Computed values

Compound & Space group & Case & Functional & Remark & Vertical photoionization energy (hole release from charge +1) [eV] \\
\hline
bixbyite In₂O₃ & Ia3̄, no. 206 & magnesium-vacancy pair (Mg_In–Va_In), 6-fold O-coordinated In site (mean distance 2.18 Å) and 6-fold O-coordinated In site (mean distance 2.19 Å), total magnetic moment 3 μB for q = +1 and 2 μB for q = 0 & DFT-r2SCAN & the same atoms are lower as another defect; the host also self-traps holes; such energies were too low in their lab check & 0.69 \\